{"compound": "vertical In2Se3-tet/ZrNI heterostructure of monolayers", "method": "r²SCAN+rVV10", "binding energy [meV/Å²]": 13.17, "spacing [Å]": 3.664, "interface dipole [eV]": 0.064}
{"compound": "vertical ZrSeS/HfSSe heterostructure of monolayers", "method": "r²SCAN+rVV10", "binding energy [meV/Å²]": 13.70, "spacing [Å]": 3.354, "interface dipole [eV]": 0.023}